LAK + Landauer transport predicts that the fcc Cu(001) / 7 N atoms per nm² / fcc Cu(001) junction (listed from the bottom up, close-packed rows parallel) (remark: the same calculation in r2SCAN missed its lab check on sharp joins of pure metals; an idealized interface) has an areal resistance of 1.21 fΩ m², a mean electron reflection probability of 57.2 % and a Landauer–Büttiker conductance per unit area of 0.4740 ×10¹⁵ S/m².
r2SCAN + Landauer transport predicts that the Σ19 (532)[-111] symmetric tilt grain boundary in CsCl-type RuAl (remark: this method missed its lab check on pure metals' clean boundaries; may not be converged) has an areal resistance of 0.844 fΩ m², a mean electron reflection probability of 53.6 % and a Landauer–Büttiker conductance per unit area of 0.6345 ×10¹⁵ S/m².